Calculated properties

Formula  Case  Theory  Remark  Zn 2p3/2 binding energy (referenced to the vacuum level of the adsorbate-free surface, calibrated to one measured line) [eV]
hydroxylated wurtzite ZnO(0001), with 5.6 bridging OH per nm²  surface Zn atom (bonded to 3 O, and to Cl of the adsorbate; 1.3 Å below the adsorbate-free surface's top heavy atom) beside intact adsorbed AlCl3, coverage 0.92 per nm²  PBEsol ΔSCF on r²SCAN+rVV10 geometries  its lab check passed, but had no case like this; the slab has an unscreened polarization field; partly dissociated, with a bond stretched by over 18%; the slab's own field lowers the top's lines by roughly 0.2 eV against the substrate's; its calibration, in a metal, may not carry over; at best metastable, as a reacted form is lower; a bond of the surface opens  1024.55